Calculated properties

Pt3Au (space group P4/mmm), (110) surface, 3.9 Å film; vdW-DF3-opt1 (remark: doubtful: it includes the strain energy of another functional's geometry); γ_surf 2.10 J m⁻²
SmOBr (space group P4/nmm), (100) surface, 3.9 Å film; PBEsol+SOC; γ_surf 0.48 J m⁻²
ZrCuSn(010) (space group Pnma), 4.3 Å film; DFT-PBEsol; γ_surf 1.47 J m⁻²
Hf3Ti3GeSi2 (space group P-62m), (10-10) surface, 18.1 Å film; DFT-r2SCAN; γ_surf 2.55 J m⁻²
Nb3B2(101) (space group P4/mbm), 7.2 Å film; DFT-HSE06 (remark: doubtful: it includes the strain energy of another functional's geometry); γ_surf 3.63 J m⁻²
Zr6N5O (space group C2/m), (010) surface, 4.8 Å film; DFT-r2SCAN; γ_surf 3.11 J m⁻²
UPb2(100) (space group Cmmm), 6.7 Å film; DFT-PBEsol; γ_surf 0.77 J m⁻²
Ti2NbCN2 (space group I4/mmm), (001) surface, 12.8 Å film; DFT (LDA) (remark: doubtful: it includes the strain energy of another functional's geometry); γ_surf 1.79 J m⁻²